{"formula": "a free-standing (111) film of 5 cation layers cut from non-polar orthorhombic (Pbcn) ZrO2", "case": "indexed on a 5.0 × 5.6 × 5.2 Å cell, with 2 H2O taken up on each face per 48 Å² cell", "xc": "one-shot HSE06 on r²SCAN+rVV10 orbitals and geometries", "remark": "the same calculation in r2SCAN+rVV10 missed its lab check; the Pbcn crystal isn't quite a minimum; the bare film is only metastable; it may have no barrier to the lower form; only metastable", "adsorption energy per H2O relative to the bare film (negative if favorable) [eV]": -1.504}
{"formula": "a free-standing (001) film of 4 cation layers cut from tetragonal (P42/nmc) Hf0.5Zr0.5O2", "case": "indexed on a 3.6 × 3.6 × 5.2 Å cell, Hf and Zr in alternate planes, with 2 × (O replaced by 2 F) on each face per 26 Å² cell", "xc": "HSE06 on r²SCAN+rVV10 geometries", "remark": "not checked against measurements; the film left that phase as it relaxed, and what it became depends on the search; the bare film is only metastable", "ΔE_rxn per O exchanged for 2 F (clean-slab reference, HF consumed, H2O formed, negative if favored) [eV]": -2.132}
{"formula": "a free-standing (011) film of 8 cation layers cut from polar orthorhombic (Pca21) HfO2", "case": "polar axis c, with 1 × (F⁻ added on the positive face and H⁺ added on the negative face) per 37 Å² cell", "xc": "HSE06 on r²SCAN+rVV10 geometries", "remark": "not checked against measurements; the bare film is only metastable", "HF uptake energy of the bare film, normalised to the number of charge pairs placed on its faces (negative if favourable) [eV]": -3.349}